HSE06 ΔSCF on r²SCAN+rVV10 geometries run on (101) surface of α-cristobalite SiO2 with a single-silanol density of 4.9 nm⁻², C atom (in C2H6GaO3; bonded to 3 H and O) of the adsorbed product of the step O-GaMe2* + O3 → O-GaMe(OOOMe)* (earlier: GaMe3 binds at O-H and loses Me as CH4), adsorbed at a surface density of 0.61 × 10¹⁴ per cm² (remark: not checked against measurements; the product may have lower forms) finished: shift in carbon 1s binding energy from that of carbon bonded to 3 H and Ga in trimethylgallium vapour = 1.98 eV
r²SCAN ΔSCF on r²SCAN+rVV10 geometries run on bare (110) face of In0.5Ga0.5As, C atom (bonded to 3 H and C; one of 2 alike) of intact adsorbed acetylacetone (enol), adsorbed at a surface density of 0.69 × 10¹⁴ per cm² (remark: not checked against measurements; the alloy is an ordered stand-in; less sure, as electrons probably drifted into a level that the hole pulls down) finished: ΔBE(C 1s) relative to the C bonded to 3 H and C in gaseous acacH, average of 2 such atoms = -0.68 eV, final-state (screening) part of the C 1s shift (relative to C bonded to 3 H and C in gaseous Hacac, a mean over 2 such atoms) = -1.67 eV
r²SCAN ΔSCF on r²SCAN+rVV10 geometries run on pristine Mo(110), C atom (bonded to 3 H and C; one of 6 alike) of intact adsorbed Mo(NtBu)2(NMe2)2, adsorbed at a surface density of 0.65 × 10¹⁴ per cm² (remark: not checked against measurements; at best metastable, as a reacted form is lower) finished: core-level C 1s binding-energy shift (relative to C bonded to 3 H and C in gaseous Mo(NtBu)2(NMe2)2, after adding the adsorbate-free surface's work function) = -0.56 eV, initial-state part of the C 1s shift (relative to C bonded to 3 H and C in gaseous Mo(NtBu)2(NMe2)2, after adding the adsorbate-free surface's work function) = 1.34 eV, final-state (screening) part of the C 1s shift (relative to C bonded to 3 H and C in gaseous Mo(NtBu)2(NMe2)2, after adding the adsorbate-free surface's work function) = -1.90 eV
PBEsol ΔSCF on r²SCAN+rVV10 geometries run on pristine Ru(0001), C atom (bonded to H and 2 C, and to 2 Ru of the surface; one of 2 alike) of intact adsorbed (2,4-dimethylpentadienyl)(ethylcyclopentadienyl)ruthenium, adsorbed at a surface density of 0.99 × 10¹⁴ per cm² (remark: not checked against measurements; partly dissociated, with a bond stretched by over 18%) finished: core-level C 1s binding-energy shift (relative to C bonded to H, 2 C and Ru in gaseous Ru(EtCp)(dmpd), a mean over 2 such atoms, after adding the adsorbate-free surface's work function) = 0.02 eV
PBEsol ΔSCF on r²SCAN+rVV10 geometries run on hydroxylated w-ZnO(0001) with a bridging OH coverage of 5.6 nm⁻², C atom (in C5H7O2; bonded to 3 H and C; one of 2 alike) of reacted acetylacetone (enol) (split into C5H7O2 (on Zn) and H (on O)), adsorbed at a surface density of 0.92 × 10¹⁴ per cm² (remark: not checked against measurements; the slab has an unscreened polarization field; other products may be lower) finished: ΔBE(C 1s) relative to the C bonded to 3 H and C in gaseous acacH, average of 2 such atoms = -2.17 eV
PBEsol ΔSCF on r²SCAN+rVV10 geometries run on bare α-Al2O3(0001), C atom (in C5H7O2; bonded to O and 2 C; one of 2 alike) of reacted acetylacetone (enol) (split into C5H7O2 (on Al) and H (on O)), coverage 0.73 per nm² (remark: not checked against measurements; other products may be lower; less sure, as electrons probably drifted into a level that the hole pulls down) finished: carbon 1s core-level binding-energy shift relative to C bonded to O and 2 C in gaseous Hacac, C-O 1.25 Å, C-C 1.43 to 1.50 Å = -0.43 eV
PBEsol ΔSCF on r²SCAN+rVV10 geometries run on hydroxylated monoclinic HfO2(-111) slab carrying 2.3 terminal OH groups, 2.3 bridging OH groups and 2.3 H2O molecules per square nanometer of surface, C atom (bonded to O and 2 C) of intact adsorbed hexafluoroacetylacetone (enol), adsorbed at a surface density of 0.76 × 10¹⁴ per cm² (remark: not checked against measurements; at best metastable, as a reacted form is lower; a bond of the surface opens) finished: C 1s binding energy shift relative to C bonded to O and 2 C in gas-phase Hhfac (heavy-atom neighbors at 1.23, 1.43 and 1.54 Å) = -2.56 eV
r²SCAN ΔSCF on r²SCAN+rVV10 geometries run on clean (010) face of orthorhombic NiSi (Pnma, shortest axis b), C atom (bonded to 3 H and Al; one of 2 alike) of intact adsorbed AlHMe2, adsorbed at a surface density of 0.89 × 10¹⁴ per cm² (remark: not checked against measurements; the thin slab distorts; the surface is metastable, as it has a lower form; partly dissociated, with a bond stretched by over 18%; at best metastable, as a reacted form is lower) finished: core-level C 1s binding-energy shift (relative to C bonded to 3 H and Al in gaseous AlHMe2, after adding the adsorbate-free surface's work function) = -1.74 eV, initial-state part of the C 1s shift (relative to C bonded to 3 H and Al in gaseous AlHMe2, after adding the adsorbate-free surface's work function) = 0.30 eV, final-state (screening) part of the C 1s shift (relative to C bonded to 3 H and Al in gaseous AlHMe2, after adding the adsorbate-free surface's work function) = -2.04 eV
PBEsol ΔSCF on r²SCAN geometries run on baddeleyite (ZrO2), C incorporated on the O sublattice adjacent to Ti incorporated on the Zr sublattice, charge -2, on the O site with 4 Zr at 2.15 to 2.27 Å, atom: C with 1 Ti at 1.90 Å and 3 Zr at 2.17 to 2.22 Å, part of the defect (remark: such values missed their lab check; less sure, as charge may have moved towards the hole) finished: C 1s core-level shift with respect to the carbon interstitial in the +4 charge state = -10.66 eV
r²SCAN ΔSCF on r²SCAN+rVV10 geometries run on bare (111) face of Cu2O, C atom (in C2H5; bonded to 3 H and C) of reacted AlEt3 (split into C4H10Al (on Cu and O) and C2H5O (with O from the slab, with no bond to the surface)), adsorbed at a surface density of 0.81 × 10¹⁴ per cm² (remark: not checked against measurements; another termination may be more stable; the surface is metastable, as it has a lower form; other products may be lower) finished: C 1s CLS (zero at C attached to 3 H and C in gas-phase AlEt3) = -0.35 eV, initial-state C 1s CLS vs. C bonded to 3 H and C in gas-phase AlEt3 = 1.12 eV, core-hole screening (final-state) term of the C 1s shift relative to C bonded to 3 H and C in gaseous triethylaluminium = -1.47 eV
CCSD(T) with a fixed core hole on r²SCAN+rVV10 geometries run on gaseous ethylmethylamine (HNEtMe), C atom (bonded to 3 H and C), isolated molecule finished: C 1s BE shift from C with 4 bonded H neighbors in CH4 vapor = -0.25 eV
r²SCAN ΔSCF on r²SCAN+rVV10 geometries run on bare Al(111), C atom (in C4H10AlO; bonded to H, O and 2 C) of the adsorbed product of the step AlMe2(OiPr) → AlMe(OiPr)* + Me*, coverage 0.91 per nm² (remark: not checked against measurements; the product may have lower forms) finished: core-level C 1s binding-energy shift (relative to C bonded to H, O and 2 C in gaseous AlMe2(OiPr), after adding the adsorbate-free surface's work function) = -0.95 eV, initial-state part of the C 1s shift (relative to C bonded to H, O and 2 C in gaseous AlMe2(OiPr), after adding the adsorbate-free surface's work function) = 1.15 eV, final-state (screening) part of the C 1s shift (relative to C bonded to H, O and 2 C in gaseous AlMe2(OiPr), after adding the adsorbate-free surface's work function) = -2.10 eV
r²SCAN ΔSCF on r²SCAN+rVV10 geometries run on bare (110) face of InP, C atom (bonded to O and 2 C, and to P of the surface) of intact adsorbed hexafluoroacetylacetone (enol), adsorbed at a surface density of 0.68 × 10¹⁴ per cm² (remark: not checked against measurements) finished: C 1s binding energy shift relative to C bonded to O and 2 C in gas-phase Hhfac (heavy-atom neighbors at 1.31, 1.36 and 1.52 Å) = -2.49 eV, initial-state part of the C 1s shift (relative to C bonded to O and 2 C in gaseous Hhfac, 1.31, 1.36 and 1.52 Å from its heavy neighbours) = -0.45 eV, final-state (screening) part of the C 1s shift (relative to C bonded to O and 2 C in gaseous Hhfac, 1.31, 1.36 and 1.52 Å from its heavy neighbours) = -2.04 eV
PBEsol ΔSCF on r²SCAN+rVV10 geometries run on adsorbate-free Si(111) (2×2) surface with adatoms and rest atoms, C atom (bonded to 3 H and Si; C-Si 1.85 Å; one of 2 alike) of intact adsorbed SiMe3(NMe2), adsorbed at a surface density of 0.65 × 10¹⁴ per cm² (remark: not checked against measurements; the real surface's full reconstruction is left out) finished: C 1s core-level shift (CLS) from the C site with 3 H and one Si as nearest neighbors in an isolated DMATMS molecule = 0.02 eV
r²SCAN ΔSCF on r²SCAN+rVV10 geometries run on bare (110) face of GaAs, C atom (bonded to 3 H and N; C-N 1.45 Å; one of 6 alike) of intact adsorbed Sn(NMe2)4, adsorbed at a surface density of 0.74 × 10¹⁴ per cm² (remark: not checked against measurements; partly dissociated, with a bond stretched by over 18%) finished: XPS chemical shift of C 1s relative to carbon bonded to 3 H and N in gaseous tetrakis(dimethylamino)tin = -0.14 eV, C 1s core-level shift in the initial-state approximation, referenced to C bonded to 3 H and N in gaseous tetrakis(dimethylamino)tin = 1.02 eV, screening contribution to the C 1s binding-energy shift relative to C bonded to 3 H and N in tetrakis(dimethylamido)tin vapour = -1.16 eV
RPBE ΔSCF on r²SCAN+rVV10 geometries run on pristine Rh(111), C atom (in CH3; bonded to 3 H, and to 2 Rh of the surface) of the adsorbed product of the step AlMe3 → AlMe2* + Me*, adsorbed at a surface density of 1.01 × 10¹⁴ per cm² (remark: not checked against measurements; the product may have lower forms) finished: C 1s CLS (reference: C bonded to 3 H and Al in TMAl gas, WF of the adsorbate-free surface added) = -0.57 eV
r²SCAN ΔSCF on r²SCAN+rVV10 geometries run on AlN(10-10) fully covered with Al-NH2 and N-H groups (one NH2 per top Al, one H per top N), C atom (in C3H10AlN2O; bonded to H, O and 2 C) of the adsorbed product of the step N-AlMe(OiPr)* + N2H4 → N-Al(OiPr)(NHNH2)* + CH4 (earlier: AlMe2(OiPr) monomer binds at N-H and loses Me as CH4), adsorbed at a surface density of 1.08 × 10¹⁴ per cm² (remark: not checked against measurements; the product may have lower forms) finished: ΔE_B(C 1s) relative to C bound to H, O and 2 C in the free Me2Al(OiPr) molecule = -0.99 eV, initial-state part of the C 1s shift (relative to C bonded to H, O and 2 C in gaseous AlMe2(OiPr)) = 0.07 eV, screening contribution to the C 1s CLS vs. C bonded to H, O and 2 C in gas-phase Me2AlOiPr = -1.06 eV
RPBE ΔSCF on r²SCAN+rVV10 geometries run on clean C54-TiSi2(001) slab, C atom (bonded to 4 C) of intact adsorbed dicobalt hexacarbonyl tert-butylacetylene, adsorbed at a surface density of 0.64 × 10¹⁴ per cm² (remark: not checked against measurements; the thin slab distorts; the surface is metastable, as it has a lower form; partly dissociated, with a bond stretched by over 18%; a charge-transfer final state, so the main line may lie higher) finished: core-level C 1s binding-energy shift (relative to C bonded to 4 C in gaseous CCTBA, after adding the adsorbate-free surface's work function) = -2.21 eV
r²SCAN ΔSCF on r²SCAN+rVV10 geometries run on bare (110) face of RuAl, C atom (in C12H13Ru; bonded to 2 C and Ru, and to Ru of the surface) of reacted (benzene)(1,3-cyclohexadiene)ruthenium (split into C12H13Ru (on Al and Ru) and H (on Ru)), adsorbed at a surface density of 1.00 × 10¹⁴ per cm² (remark: not checked against measurements; other products may be lower) finished: core-level C 1s binding-energy shift (relative to C bonded to H, 2 C and Ru in gaseous Ru(C6H6)(chd), C-C 1.42 to 1.43 Å, C-Ru 2.13 Å, after adding the adsorbate-free surface's work function) = -0.79 eV, initial-state part of the C 1s shift (relative to C bonded to H, 2 C and Ru in gaseous Ru(C6H6)(chd), C-C 1.42 to 1.43 Å, C-Ru 2.13 Å, after adding the adsorbate-free surface's work function) = 1.89 eV, final-state (screening) part of the C 1s shift (relative to C bonded to H, 2 C and Ru in gaseous Ru(C6H6)(chd), C-C 1.42 to 1.43 Å, C-Ru 2.13 Å, after adding the adsorbate-free surface's work function) = -2.68 eV
PBEsol ΔSCF on r²SCAN+rVV10 geometries run on In2O3(111) (bixbyite, fluorinated, bridging F at 3.4 nm⁻²), C atom (in C5H7O2; bonded to H and 2 C) of reacted acetylacetone (enol) (split into C5H7O2 (on In) and H (on O)), adsorbed at a surface density of 0.56 × 10¹⁴ per cm² (remark: not checked against measurements; other products may be lower) finished: C 1s XPS chemical shift vs. C bonded to H and 2 C in the free acetylacetone (Hacac) molecule = -0.62 eV
RPBE ΔSCF on r²SCAN+rVV10 geometries run on Pt(111)-(2×2) with 0.25 ML of O in fcc sites, C atom (in C8H10O2Ru; bonded to 3 H and C; one of 2 alike) of the adsorbed product of the step Ru(dmbd)(CO)3 → Ru(dmbd)(CO)2* + CO* (dmbd = 2,3-dimethylbutadiene), adsorbed at a surface density of 0.94 × 10¹⁴ per cm² (remark: not checked against measurements; the program warned about the relaxation's electronic state; the product may have lower forms) finished: core-level C 1s binding-energy shift (relative to C bonded to 3 H and C in gaseous Ru(dmbd)(CO)3, after adding the adsorbate-free surface's work function) = -0.75 eV
PBEsol ΔSCF on r²SCAN geometries run on 4H-SiC (P63mc), Si on C's site next to Si on C's site, 4H polytype, charge +2, on the C site with 4 Si at 1.88 to 1.90 Å, atom: C with 4 Si at 1.89 to 1.92 Å, 3.3 Å from the defect (remark: such values missed their lab check) finished: C 1s XPS chemical shift vs. the equivalent site in the defect-free crystal = 0.94 eV, ΔE_B(C 1s) relative to the perfect-crystal C site average = 0.92 eV
r²SCAN ΔSCF on HSE06 geometries run on nitrided SiO2/4H-SiC(11-20), C atom (bonded to 1 C at 1.63 Å and 3 Si at 1.91 to 1.95 Å; bonded to the added C; 3.6 Å into the 4H-SiC from the interface) at C on Si's site (charge 0; 2.3 Å into the 4H-SiC from the interface) in a stack (remark: atoms' shifts narrowly missed their lab check; one small model of the interface) finished: XPS binding-energy shift of C 1s from the same atom's defect-free value = 0.69 eV
HSE06 ΔSCF on r²SCAN+rVV10 geometries run on Si0.5Ge0.5(100)-(2×1), with one Cl on each dimer atom, C atom (in CH3; bonded to 3 H, and to Ge of the surface) of reacted AlMe2(OiPr) (split into C4H10AlClO (with Cl from the slab, with no bond to the surface) and CH3 (on Ge)), coverage 0.82 per nm² (remark: not checked against measurements; one random arrangement of the alloy; other products may be lower) finished: ΔE_B(C 1s) relative to gaseous Me2AlOiPr (reference C bound to 3 H and Al) = -0.05 eV
RPBE ΔSCF on r²SCAN+rVV10 geometries run on bare cubic TaN(100), distorted, C atom (bonded to 3 H and N; one of 4 alike) of intact adsorbed Hf(NEtMe)4, coverage 0.65 per nm² (remark: not checked against measurements; the thin slab distorts; the surface is metastable, as it has a lower form; the slab is probably too thin, so it may be 0.4 eV off; the hole is probably overscreened in this small cell) finished: core-level C 1s binding-energy shift (relative to C bonded to 3 H and N in gaseous Hf(NEtMe)4, a mean over 4 such atoms, after adding the adsorbate-free surface's work function) = -1.36 eV
PBEsol ΔSCF on r²SCAN+rVV10 geometries run on pristine Pd(111), C atom (in CH3; bonded to 3 H, and to Pd of the surface; one of 2 alike) of reacted GaMe3 (split into CH3Ga (on Pd) and 2 × CH3 (on Pd)), adsorbed at a surface density of 0.95 × 10¹⁴ per cm² (remark: not checked against measurements; other products may be lower) finished: ΔBE(C 1s) vs. C bonded to 3 H and Ga in GaMe3(g) (adsorbate-free surface work function added) = -1.35 eV
PBEsol ΔSCF on r²SCAN+rVV10 geometries run on pristine Ir(111), C atom (bonded to 3 H and N; one of 10 alike) of intact adsorbed Ta(NMe2)5, adsorbed at a surface density of 0.98 × 10¹⁴ per cm² (remark: not checked against measurements; partly dissociated, with a bond stretched by over 18%; the hole is probably overscreened in this small cell; a charge-transfer final state, so the main line may lie higher) finished: C 1s XPS chemical shift vs. C bonded to 3 H and N in gas-phase Ta[N(CH3)2]5 (adsorbate-free surface work function added) = 0.61 eV
HSE06 ΔSCF on r²SCAN+rVV10 geometries run on bare (100) face of MgO, C atom (bonded to 3 H and C; one of 3 alike) of intact adsorbed GaEt3, adsorbed at a surface density of 0.71 × 10¹⁴ per cm² (remark: not checked against measurements) finished: ΔE_B(C 1s) relative to C bound to 3 H and C in the free Ga(C2H5)3 molecule = -1.24 eV
r²SCAN ΔSCF on r²SCAN+rVV10 geometries run on bare (10-10) face of GaN, C atom (bonded to 3 H and Si; one of 3 alike) of intact adsorbed SiMe3Cl, adsorbed at a surface density of 1.01 × 10¹⁴ per cm² (remark: not checked against measurements; at best metastable, as a reacted form is lower) finished: shift of the carbon 1s binding energy from that of carbon bonded to 3 H and one Si in trimethylsilyl chloride vapour = -0.49 eV, ground-state (initial-state) contribution to the C 1s binding-energy shift relative to C bonded to 3 H and Si in gaseous SiMe3Cl = 0.73 eV, final-state effect in the C 1s core-level binding energy shift with respect to C coordinated to 3 H and Si in gas-phase TMCS = -1.22 eV
r²SCAN ΔSCF on r²SCAN+rVV10 geometries run on bare (100) face of TiN, C atom (in C3H7O; bonded to 3 H and C; one of 2 alike) of the adsorbed product of the step Ti(OiPr)4 → Ti(OiPr)3* + OiPr*, adsorbed at a surface density of 0.86 × 10¹⁴ per cm² (remark: not checked against measurements; not fully relaxed in its magnetic state; the product may have lower forms; a charge-transfer final state, so the main line may lie higher) finished: core-level C 1s binding-energy shift (relative to C bonded to 3 H and C in gaseous Ti(OiPr)4, after adding the adsorbate-free surface's work function) = -1.21 eV, final-state (screening) part of the C 1s shift (relative to C bonded to 3 H and C in gaseous Ti(OiPr)4, after adding the adsorbate-free surface's work function) = -1.58 eV
PBEsol ΔSCF on r²SCAN+rVV10 geometries run on pristine Co(0001), C atom (bonded to 3 H and N; one of 2 alike) of intact adsorbed 1,3-dimethylimidazol-2-ylidene, adsorbed at a surface density of 1.19 × 10¹⁴ per cm² (remark: not checked against measurements; the hole is probably overscreened in this small cell) finished: core-level C 1s binding-energy shift (relative to C bonded to 3 H and N in gaseous IMe, after adding the adsorbate-free surface's work function) = -0.79 eV
PBEsol ΔSCF on r²SCAN+rVV10 geometries run on hydroxylated anatase TiO2(001) slab with 4.7 terminally bound OH per nm² of surface, C atom (in C8H25HfN4; bonded to 3 H and N; one of 8 alike) of reacted Hf(NMe2)4 (turned into C8H25HfN4 (with H from the slab, on O and Ti)), adsorbed at a surface density of 0.78 × 10¹⁴ per cm² (remark: not checked against measurements; the real surface's full reconstruction is left out; other products may be lower) finished: carbon 1s core-electron binding-energy shift relative to C bonded to 3 H and N in gaseous Hf(NMe2)4, averaged over 8 such atoms = -0.31 eV